Computed values

r2SCAN+D3(BJ) predicts that a neutral missing Te atom (site 4 of 5) in InSb₃SeTe₅ in R3m (supercell of 40 atoms) has a density of states within about 0.4 eV of the Fermi energy of 0.193 states/eV per atom.
r2SCAN+SOC predicts that Pt substituting for Au in AuCu4Sn3 in Pmm2 (1 in 4) (remark: doubtful: it includes the strain energy of another functional's geometry) has a substitutional energy of 0.19 eV.
SevenNet-l3i5 (machine-learned potential) gives Si substituting for Ga (4-fold site) in MgZnGa4O8 in C2/m (1 in 8) a substitutional energy of -0.71 eV.
HSE gives a (001)-oriented CuPd₃Fe surface in Cmcm (5.8 Å slab) (remark: doubtful: the cells may be in different spin or electronic states, so their differences needn't come from the stated change) a magnetic moment of 0.84 μB per atom.
B3PW91 predicts that Ni substituting for Ti in cubic SrTiO3 in Pm-3m (25% Ni) has a calculated largest gap near EF of 1.969 eV and a calculated energy gap between occupied and unoccupied states of 1.969 eV. In experiments on undoped SrTiO3 (cubic perovskite, Pm-3m), the band gap is 3.2 eV.
mBEEF predicts that a neutral missing Mo atom in GaMo₂B in P6₃/mmc (supercell of 32 atoms) has a density of states within about 0.4 eV of the Fermi energy of 0.420 states/eV per atom.
r²SCAN predicts that CuGe₂P₃ in Cc has a calculated bandgap of 0.19 eV. In the lab, CuGe2P3 (phase not stated) shows a band gap of 0.9 eV (298 K).
BLYP gives a neutral native P interstitial in Ga₈P₃As₂Sb₃ in P3m1 (relative to the pure elements, supercell of 48 atoms) (remark: doubtful: it includes the strain energy of another functional's geometry) an energy of formation of 3.02 eV.
mBEEF predicts that Rh₄ZrLa₂Sb₃ in P-4m2 has a density of states within about 0.4 eV of the Fermi energy of 0.701 states/eV per atom.
r²SCAN predicts that a neutral Sn-on-Pd antisite (site 1 of 3) in Sr2Pd4Sn3As in P-4m2 (30-atom cell) has a mean outward relaxation of the nearest neighbours around the defect of 0.202 Å and a maximum change in position of a host atom of 0.213 Å.
LDA predicts that a neutral missing Cu atom in Al₇Cu in P1 (supercell of 32 atoms) has a density of states within about 0.4 eV of the Fermi energy of 0.361 states/eV per atom.
SG4 predicts that a Si substitutional on Ga in GaNb₅Sb₂ in C2/c (1-in-4 replacement) has a density of states within about 0.4 eV of the Fermi energy of 0.583 states/eV per atom.
PET-MAD-S 1.6 (machine-learned potential) gives Bi₃Sn₂Au₂Ag₈Sb in Fmm2 a maximum zone-centre vibrational frequency of the computational cell of 122.5 cm^-1.
r2SCAN+D3(BJ)-ATM gives a (010)-oriented AlGa₂AsSe₃ surface in Cm (9.7 Å slab) (remark: doubtful: the cell's symmetry or starting geometry may have kept it from a lower structure) a specific surface energy of 0.61 J/m².
r2SCAN+SOC predicts that a (101)-oriented CuPd₃Pt₂ surface in P4/mmm (10.7 Å slab) has a density of states within about 0.2 eV of the Fermi energy of 1.291 states/eV per atom.
HSE gives an Ir substitutional on vanadium in V₂CaO₆ in C2/m (1-in-6 replacement) a calculated energy gap between occupied and unoccupied states of 2.091 eV.